Simulation summary

Task: estimate the CCSD(T)//ωB97X-D3(BJ) result for the gas-phase dissociative ionization e⁻ + Ru(CO)(PH3) → Ru(PH3)⁺ + CO + 2 e⁻ (remark: not checked against measurements; a ground state's spin is unsure).
Answer: thermochemical threshold energy at 0 K 8.35 eV

Task: estimate the r²SCAN with half a core hole result for an O atom (neighbours Ga at 1.85 Å (which has 4 O), Zn at 1.91 Å (4 O), In at 2.14 Å (5 O)) in a-In–Ga–Zn–O with cation ratio In:Ga:Zn = 4:2:3 (quenched sample no. 3, free of defects, convolved with a 1 eV broadening function, energies calibrated on the observed peak of ZnO) (remark: such values missed their lab check; a learned potential made the glass).
Answer: onset of the O K-edge absorption (where the cross-section reaches 0.25 Mb) 532.07 eV, centroid of the O K-edge absorption (over 528 to 548 eV) 538.84 eV, peak energy of the O K-edge absorption (1st of 3 peaks) 534.3 eV, peak energy of the O K-edge absorption (2nd of 3 peaks) 538.7 eV and peak energy of the O K-edge absorption (3rd of 3 peaks) 540.2 eV

Task: estimate the transition-state theory on PBEsol result for a single H adatom on the Rh(111) surface (remark: the same calculation in r2SCAN+rVV10 missed its lab check on barriers; only a scale, as the barrier is under 3 kT).
Answer: rate per path of hopping in the easiest direction (250 °C) 9.9e+11 s⁻¹ and rate per path of hopping in the easiest direction (400 °C) 1.8e+12 s⁻¹

Task: estimate the ωB97M-V//ωB97X-D3(BJ) result for I⁻ production by DEA to gas-phase SbCl<sub>2</sub>I with SbCl<sub>2</sub> as the neutral fragment (remark: not checked against measurements).
Answer: thermochemical threshold energy at 0 K -0.90 eV

Q: What does LDA give for hexagonal wurtzite GaN with a cation-site Be fraction of 4.17% and an anion-site O fraction of 4.17% (stress-free, Ga<sub>46</sub>Be<sub>2</sub>N<sub>46</sub>O<sub>2</sub> SQS supercell, one configuration) (remark: not checked against measurements)?
A: The longitudinal sound speed along c at open circuit is 8.16 km/s.

Task: estimate the ωB97M-V//ωB97X-D3(BJ) result for the gas-phase dissociation TiH⁺ → Ti + H⁺ (remark: not checked against measurements; a ground state's spin is unsure).
Answer: dissociation energy at 0 K 9.22 eV

Task: estimate the rev-vdW-DF2 result for the reaction SiH<sub>3</sub>SiH<sub>2</sub>* → SiH<sub>3</sub>* + SiH<sub>2</sub>* on Ni-terminated δ-Ni<sub>2</sub>Si(100) (axes b < a < c) (remark: this method missed its lab check; a bond is so stretched that an adsorbate may be little more than its pieces; the barrier may be too low, as DFT didn't follow the whole path).
Answer: activation barrier from the adsorbed reactant 0.37 eV

Task: estimate the PBEsol + dilute-defect thermodynamics result for LuSi [Cmcm] (0.2 at.% excess Lu) (remark: the same calculation in r2SCAN missed its lab check on diffusion in compounds; a lower path may exist).
Answer: effective activation energy at 300 °C of diffusion by the Si vacancy, formation plus migration (along b) 4.84 eV, effective activation energy at 300 °C of diffusion by the Lu antisite-vacancy pair, formation plus migration (along b) 3.97 eV, effective activation energy at 300 °C of diffusion by the Si antisite-vacancy pair, formation plus migration (along b) 11.89 eV and effective activation energy at 300 °C of diffusion by the divacancy, formation plus migration (along b) 5.78 eV

Q: What does rev-vdW-DF2//r²SCAN+rVV10 give for TaCl<sub>5</sub> on Si(100)(2×1) with a single NH<sub>2</sub> and a single H on each dimer, the NH<sub>2</sub> groups aligned on one side of the row (coverage 0.85 × 10¹⁴ cm⁻², molecular state) (remark: not checked against measurements)?
A: The adsorption energy (negative if bound) is -1.49 eV.

Task: estimate the ωB97M-V//ωB97X-D3(BJ) result for the gas-phase dissociation Al(CF3)3⁺ (in loosely held pieces) → Al(CF3)2 + CF3⁺ (remark: not checked against measurements).
Answer: dissociation energy at 0 K 4.23 eV

Q: What does LAK on r²SCAN geometries give for an O atom (bonded to 3 Ga; 2.22 Å from the defect) at an O vacancy holding one H (charge -1; as H on metal; the missing O was bonded to 2 In and 2 Ga; nearest metals Ga at 1.8 Å, Ga at 2.3 Å, In at 2.5 Å, Zn at 3.4 Å and In at 3.5 Å) in amorphous InGaZnO<sub>4</sub> generated with a cooling rate of 270 K/ps (remark: such values missed their lab check; a learned potential made the glass; the structure isn't a minimum in HSE06; it may ionize in a larger cell; metals trap two of the electrons, and in HSE06 such forms are almost never as stable as charge +1; includes a lasting rearrangement of the glass)?
A: The quadrupole coupling C_Q of ¹⁷O is 4.83 MHz.

Task: estimate the optB88-vdW//rev-vdW-DF2 result for RuO(Me-amd)/Ru(10-15) (Me-amd: N,N'-dimethylacetamidinate) (remark: the same calculation in rev-vdW-DF2 missed its lab check).
Answer: formation energy (against Ru(s), CH4(g), NH3(g), H2O(g) and H2(g)) 1.80 eV

Q: What does RPBE//r²SCAN+rVV10 give for the etch step *Hf + *OH + HF(g) + HF(g) → *Hf-F + HF(g) + H2O(g) (HF turning OH into H2O, with a second HF as the proton's relay) on aminated monoclinic HfO<sub>2</sub>(001) surface carrying 3.8 μ-NH<sub>2</sub> and 3.8 μ-OH groups per nm² (lateral cell area of 1.06 nm²) (remark: not checked against measurements; other bonds change too; the surface is metastable, as it has a lower form)?
A: The reaction energy (from the separated reactants to the separated products) is -0.50 eV, the reaction energy (from the separated reactants to the adsorbed products, before desorption) is -1.16 eV and the desorption energy of both gaseous products is 0.66 eV.

Q: What does LAK + Landauer transport give for the C54 TiSi<sub>2</sub>(001)-on-C54 TiSi<sub>2</sub>(001) contact with 3.4 × 10¹⁴ atoms cm⁻² of interfacial fluorine (close-packed rows parallel across the stack, lowermost layer listed first, axes a, b, c in order of increasing length) (remark: the same calculation in r2SCAN missed its lab check on sharp joins of pure metals; an idealized interface)?
A: The specific resistance is 1.97 fΩ m², the mean electron reflection probability is 51.7 % and the Landauer conductance per area is 0.2622 ×10¹⁵ S/m².

Task: estimate the ωB97M-V/SMD//B3LYP-D4 with 12 explicit outer waters result for [ZrBr(OH)<sub>3</sub>(H<sub>2</sub>O)<sub>2</sub>] (solvent: water) (octahedral, spin multiplicity 1).
Answer: total intrinsic atomic orbital charge on the outer waters 0.17 e

Task: estimate the r2SCAN result for a stack of orthorhombic Hf0.5Zr0.5O2(100) on amorphous SiO2 (interface (2)) (remark: one small model of the interface; the same calculation in HSE06 missed its lab check).
Answer: valence band offset (VBM of orthorhombic Hf0.5Zr0.5O2 less that of amorphous SiO2) 0.35 eV and conduction band offset (CBM of amorphous SiO2 less that of orthorhombic Hf0.5Zr0.5O2) 1.56 eV